Calculated properties

We ran r²SCAN on melt-quenched amorphous W–Hf–Ni–Si (75 at.% W, 11 at.% Hf, 8 at.% Ni and 6 at.% Si) (remark: a learned potential made the glass; some cells are partly ordered) and found that its Kubo-Greenwood resistivity at 300 K is 159 μΩ cm.
We ran r²SCAN on amorphous Mo72Ti16Ta12 (remark: a learned potential made the glass; some cells are partly ordered) and found that its Kubo-Greenwood resistivity at 300 K is 116 μΩ cm.